According to PBE, Hf3ZrO8 (Amm2) (+1.12% shear strain between [010] and [100]) has an electron band mass of 0.93 m_e.

At the WC level, PbSrTi2O6 (P4mm, #99) ([110] axis strained uniaxially by +1.5%) (remark: doubtful) shows an electron band mass of 0.61 m_e.

At the PBEsol level, ordered CdS0.1Se0.9 (Cm, #8) (strained +3% in shear between [010] and [100]) shows an electron band mass of 0.05 m_e.

At the PBE+D3 level, ordered SnS1.5Se0.5 (Ima2, #46) shows an electron band mass of 0.37 m_e.

At the PBEsol+D3(BJ) level, ordered AlSe0.5S0.5 (P-6m2, #187) (biaxial ε∥ = +3%, (0001) plane) shows an electron band mass of 0.64 m_e.

At the PBE level, KNaNb2O6 (R3m) (+1.2% shear strain between [0001] and [1-100]) shows an electron band mass of 0.78 m_e.

According to PBEsol, LaYIn2O6 (P3m1) has an electron band mass of 0.32 m_e.

According to PBE, ordered Sc0.5Al0.5N (R-3m, #166) (+2% (11-20) biaxial strain, out-of-plane dimension fixed) (remark: doubtful) has an electron band mass of 0.39 m_e.

At the PBEsol level, InGaAlP3 (Cm) (+1.6% biaxial strain in the (100) plane) (remark: doubtful) shows an electron band mass of 0.12 m_e.

According to PBEsol, Al3PAs2 (Imm2, #44) (remark: doubtful) has an electron band mass of 0.31 m_e.

At the PBE level, Sr2MgWO6 (Fm-3m, #225) (external pressure of 2 GPa) (remark: doubtful) shows an electron band mass of 1.12 m_e.

According to PBEsol, monoclinic ZrO2 (P21/c) (-1% biaxial strain in the (001) plane) has an electron band mass of 1.39 m_e.

At the PBE level, ordered Hf0.25Zr0.75S2 (P-4m2, #115) shows an electron band mass of 0.20 m_e.

According to optB88-vdW, YGaN2 (R-3m, #166) (lattice parameters set to ScGaN2 values) has an electron band mass of 0.38 m_e.

At the PBE level, GaAlP2 (P3m1) (+0.75% uniaxial strain along [11-20]) shows an electron band mass of 0.39 m_e.

At the r²SCAN level, SnSi3O8 (C2/m) shows an electron band mass of 0.39 m_e.

According to optB88-vdW, NaScHf2O6 (I-42m, #121) (external pressure of 8 GPa) (remark: doubtful) has an electron band mass of 4.52 m_e.

At the PBEsol level, Ge3SeTe2 (C2/m) (remark: doubtful: the gap is so narrow that the bands may be inverted) shows an electron band mass of 0.07 m_e.

At the PBEsol level, PbCdS2O6 (Pm) (-0.75% biaxial strain in the (001) plane) shows an electron band mass of 1.08 m_e.

At the r²SCAN level, HfO2 (C2/m) shows an electron band mass of 2.41 m_e.

According to PBE, ordered SrHf0.5Ti0.5O3 (P4/mmm, #123) has an electron band mass of 0.67 m_e.

According to WC, a sheet of GeSc2Te4 (+2.4% uniaxial strain along a shortest lattice vector, other dimensions held) (remark: doubtful) has an electron band mass of 0.39 m_e.

At the r2SCAN+rVV10 level, ordered Mo0.75W0.25S2 (P-6m2, #187) shows an electron band mass of 0.58 m_e.

At the LDA level, HfSi2N4 (R3m) shows an electron band mass of 0.33 m_e.